With r2SCAN+D3(BJ), we obtain for the (010) face of InGaAlP3 (space group No. 9) (film 17.8 angstroms in thickness) an electron affinity χ of 3.99 eV.

With DD-RSH-CAM, we obtain for NaLiMn2Cl6 (space group No. 146) a calculated electronic band gap of 7.49 eV.

Calculations on In4Ga3As4Sb3 (space group R3m) with HSE06 hybrid DFT yield a calculated HOMO-LUMO energy gap ΔE_HL of 0.000 eV.

Calculations on the (11-20) face of HgZn2S2Se (space group No. 156) (film 6.0 angstroms in thickness) with SCAN+rVV10 yield a valence band maximum below the vacuum level of 6.02 eV.

Calculations on Sr4Pd6Cu2SnSb7 (space group No. 1) (close dopant pair) with r2SCAN meta-GGA yield a DOS near E_F (about ±0.4 eV) of 0.403 states/eV per atom.

Calculations on Ga(Co) (next to 8 Co) in Fe3Co5 (space group No. 166) (1 in every 20 substituted) with DFT (PBEsol) (remark: doubtful) yield a total spin magnetic moment of the cell of 64.02 Bohr magnetons.

With DFT (PBEsol), we obtain for Ta(V) in Ca3V2O8 (calcium orthovanadate) (space group No. 12) (1 in every 8 substituted) (remark: doubtful: the cell isn't fully relaxed) a ΔE_sub of -0.53 eV.

With r2SCAN meta-GGA, we obtain for O(i)× in Ni6ZnAl8 (space group No. 148) (60-atom host supercell) a maximum displacement of a host atom from its unrelaxed position of 0.265 angstrom.

With HSE06 hybrid DFT, we obtain for Se(Br) (site 2 of 2) in Fr5AuBr4 (space group No. 69) (1 in every 12 substituted) a ΔE_sub of 2.83 eV.

Calculations on the (100) surface of Nb4W5 (space group I4/mmm) (14.4 Å film) with r2SCAN+D3(BJ)-ATM yield a γ_surf of 4.07 J/m2.

With r2SCAN meta-GGA, we obtain for the (110) face of Ba2Zn (space group No. 139) (film 5.7 angstroms in thickness) a work function φ of 2.38 eV.

With rev-vdW-DF2, we obtain for fluorite-type AuIn2 a DOS near E_F (about ±0.4 eV) of 0.314 states/eV per atom.

Calculations on LuHOSe (space group No. 11) with DFT (PBEsol) (remark: doubtful) yield a harmonic average of the effective mass of holes over crystal directions of 0.715 m0.

Calculations on V(F)× in BiSF (space group No. 62) (24-atom simulation cell, with respect to the elemental phases) with DFT-LDA (remark: doubtful: it includes the strain energy of another functional's geometry) yield a defect formation enthalpy ΔH_f of 4.33 eV.

With DFT-LDA, we obtain for the (100) face of Sc5SeS5 (space group No. 12) (film 16.4 angstroms in thickness) a DOS near E_F (about ±0.2 eV) of 0.426 states/eV per atom.

With HSE06 hybrid DFT, we obtain for Ga2Al2NP3 (space group No. 160) a calculated electronic band gap of 0.74 eV.